DFT results

| Formula | Space group | System | Method | Remark | Isotropic hyperfine interaction with the oxygen-17 nucleus [MHz] | ¹⁷O axial hyperfine parameter b with A∥ = a + 2b [MHz] | ¹⁷O nuclear quadrupole coupling e²Qq/h [MHz] | Atomic spin population (Voronoi partitioning) [electrons] |
|---|---|---|---|---|---|---|---|---|
| InGaZnO4 | P2/m | In monovacancy (V_{In}), Ga and Zn ordered in rows, charge -1, spin 1, on the In site with 6 O at a mean 2.19 Å, about C2h symmetry, nucleus: O with 1 Zn at 2.02 Å and 2 In at 2.23 Å, with the most spin, mean of 2 alike | PBEsol on HSE06 geometries | this charge is never the stable one | -10.4 | -41.4 | -8.19 | 0.581 |